First-principles data

According to BLYP, Rb2MgI4 in I4/mmm (on the lattice of Cs2MgI4) has a computed bandgap energy of 2.33 eV.
According to r2SCAN, CuIn in C2/m has a near-Fermi-level density of states (DOS, window half-width ≈ 0.2 eV) of 0.240 states/eV per atom and a mean Fermi velocity ⟨vF⟩ of 11.53 10⁵ m/s.